Simulation summary

With PBEsol ΔSCF on r2SCAN+rVV10 geometries, we obtain for an In atom (in C5H8InO3; bonded to 3 O, and to 3 O of the surface) of the adsorbed product of the step O-In(acac)2* + H2O → O-In(OH)(acac)* + Hacac (earlier: In(acac)3 binds at O-H and loses acac as Hacac) on a-InGaZnO4 with OH coverage of 6.9 nm⁻² (at a coverage of 0.86/nm²) (remark: not checked against measurements; one small patch, and a learned potential made the glass; the surface is metastable, as it has a lower form; the product may have lower forms) a core-level In 3d5/2 binding-energy shift (relative to In bonded to 6 O in gaseous In(acac)3) of -0.65 eV. With r2SCAN ΔSCF on r2SCAN+rVV10 geometries, we obtain for a surface In atom (bonded to 5 O, and to F of the adsorbate; 0.8 Å below the adsorbate-free surface's top heavy atom; one of 2 alike) beside reacted HF (split into F (on In) and H (on O)) on bare bixbyite In2O3(111) (coverage 0.56 per nm²) (remark: its lab check passed, but had no case like this; other products may be lower) a ΔE_B(In 3d5/2) relative to the substrate line of 0.21 eV, an initial-state contribution to the In 3d5/2 core-level shift relative to the substrate peak of -0.04 eV and a final-state relaxation term in BE(In 3d5/2) − BE(substrate In 3d5/2) of 0.25 eV.